According to DFT (r2SCAN), the (210) surface of GdNi2O4 in Fd-3m has a surface energy of 1.34 J/m².
According to DFT (r2SCAN), a Cd₂Hg(110) slab in I4/mmm has a surface energy of 0.34 J/m².
According to DFT (r2SCAN), a TiPt₃K₂Cl₁₂(001) slab in P1̄ has a surface energy of 0.03 J/m².
At the DFT (r2SCAN) level, a Co₂MnP(110) slab in Fm3̄m shows a surface energy of 1.66 J/m².
According to DFT (r2SCAN), a Zn₂V₃N(110) slab in P4₁32 has a surface energy of 2.58 J/m².
At the DFT (r2SCAN) level, a (100) slab of FeSi (iron monosilicide) in P2₁/c shows a surface energy of 1.81 J/m².
According to DFT (r2SCAN), a Ce₂H₄Se(101̄1) slab in R3̄m has a surface energy of 0.69 J/m².
At the DFT (r2SCAN) level, the (11-20) surface of NiAs-type VTe in P63/mmc shows a surface energy of 1.02 J/m².
According to DFT (r2SCAN), an AuCs₂I(331) slab in Fm3̄m has a surface energy of 0.17 J/m².
At the DFT (r2SCAN) level, a RhCoMnSb(331) slab in F4̄3m shows a surface energy of 1.48 J/m².
According to r2SCAN+rVV10, the (100) surface of AgAs3 in I-42d has a surface energy of 0.43 J/m².
At the DFT (r2SCAN) level, a Co₂GeSi(101) slab in P2₁ (without spin polarization) shows a surface energy of 1.65 J/m².
According to DFT (r2SCAN), a TcTe₂O₆(001) slab in P4̄2₁m (remark: may be polar) has a surface energy of 0.79 J/m².
According to DFT (r2SCAN), a CuIr₂Ta₉(112̄1) slab in P3̄c1 has a surface energy of 2.93 J/m².
At the DFT (r2SCAN) level, an In₂CdPt(111) slab in Cmcm shows a surface energy of 0.78 J/m².
At the DFT-PBEsol level, a FeMo₃(111) slab in Pm3̄n shows a surface energy of 3.21 J/m².
According to DFT (r2SCAN), an Au₄Ti(110) slab in I4/m has a surface energy of 1.31 J/m².
At the DFT (r2SCAN) level, a (311) slab of AgGaS₂ (AGS) in Fd3̄m (remark: perhaps lowered by a distortion) shows a surface energy of 0.30 J/m².
At the DFT (r2SCAN) level, a Fe₃Mn(221) slab in Pm3̄m shows a surface energy of 2.45 J/m².
At the DFT (r2SCAN) level, the (103) surface of LaMn2Si2 in I4/mmm shows a surface energy of 1.17 J/m².
At the DFT (r2SCAN) level, a CoLaSi₂(061) slab in Cmcm shows a surface energy of 1.39 J/m².
According to DFT (r2SCAN), a Ni₂₄Mn₃Ge₅(0001) slab in R3̄m has a surface energy of 1.65 J/m².
At the DFT (r2SCAN) level, a MoIr₄Cr₃O₂₀(101̄) slab in P1 shows a surface energy of 1.08 J/m².
According to DFT (r2SCAN), a Ni₅SiB₂(103) slab in I4/mcm (without spin polarization) has a surface energy of 2.18 J/m².
At the DFT (r2SCAN) level, the (01-18) surface of Li2RuNbO6 in R-3 shows a surface energy of 0.68 J/m².
According to DFT (r2SCAN), a RuZn₃O₄(112) slab in I4/mmm has a surface energy of 1.15 J/m².
According to r2SCAN+rVV10, a MoCsO₃F(100) slab in P4̄2₁m (remark: may be polar) has a surface energy of 1.00 J/m².
According to DFT (r2SCAN), a SnZrSe₃(100) slab in Pnma has a surface energy of 0.13 J/m².
According to DFT (r2SCAN), a PdZnF₆(011̄2) slab in R3̄ has a surface energy of 0.41 J/m².
According to DFT (r2SCAN), a Ru₂SmB₂(010) slab in Fddd has a surface energy of 2.11 J/m².
At the DFT (r2SCAN) level, a Co₂Mn₃(011̄8) slab in R3̄m shows a surface energy of 2.42 J/m².
According to DFT (r2SCAN), a RbAgNO₃F(100) slab in Pnn2 has a surface energy of 0.26 J/m².